Crystal, Case, Method, Remark, Result
the first transition state in the aqueous cleavage of the Si-N bond of Si(NH2)2F-NHSiH3 (a cluster model of silicon nitride) by H3PO4, "4 further explicit waters, etchant at 1 mol/L, associative path; at this point: Si-O forms", B3LYP-D4/C-PCM, -, Si–N distance to the leaving group 1.685 Å; magnitude of the imaginary wavenumber 54 cm^-1; Si-O distance (forming bond) 2.888 Å; angle θ between the incipient bond and the bond to the leaving group (LG) 72 °
a-InGaZnO (In:Ga:Zn = 1:3:2), "O atom (bonded to 2 Ga and 2 Zn; 3.18 Å from the defect) at interstitial H (charge -1; as H on metal; nearest metals Zn at 1.6 Å, Ga at 1.8 Å, Zn at 2.8 Å, Zn at 2.9 Å and Ga at 2.9 Å)", r2SCAN, such values missed their lab check; a learned potential made the glass; usually not the lowest form at this charge, C_Q(¹⁷O) -2.32 MHz; η (EFG) 0.88
a-In-Zn-O (cation ratio In:Zn = 1:1), "In atom (bonded to 5 O; to 6 O without the defect; 2.60 Å from the defect) at an O vacancy (charge +2; the missing O was bonded to 3 In and 1 Zn; nearest metals In at 2.1 Å, Zn at 2.5 Å, In at 2.6 Å, In at 2.6 Å and In at 3.5 Å)", r2SCAN, "not checked against measurements; a learned potential made the glass; includes a lasting rearrangement of the glass; without the cell's charged background, about 0.2 eV higher per unit of positive charge; with the core hole its sign may differ", "In 1s binding energy shift in the initial-state approximation, relative to the In mean in the pristine film -0.27 eV; change in the atom's initial-state In 1s binding energy on introducing the defect -0.23 eV"
an O vacancy in amorphous Ga2O3, 180-atom sample no. 6, HSE06 (relaxed in HSE06), a learned potential made the glass; not checked against measurements; the RPA puts such levels lower in energy; corrected for the glass's own relaxation, EC − ε(+2/0) with each charge state at its lowest-energy site 0.25 eV